We ran HISS on interstitial O near SiO2 on the (0001) and (000-1) faces of 4H-SiC (d = 3.9 Å into a-SiO2, interface 2 (4H-SiC C face, (000-1)), 2Si bonded at charge 0, 2Si bonded at charge -2) (remark: one site in one model; its rebonding leaves an atom further out short of a bond; the defect moves or rebonds away from this site; the same calculation in HSE06 missed its lab check) and found that its transition level above valence band of 4H-SiC (0/-1) is 0.36 eV.